Simulation summary

| crystal | space group | functional | remark | calculated bandgap energy [eV] |
|---|---|---|---|---|
| Cs3Pm2DySe6 | C2/m, #12 | r2SCAN+rVV10 | 4f levels left out | 2.1 |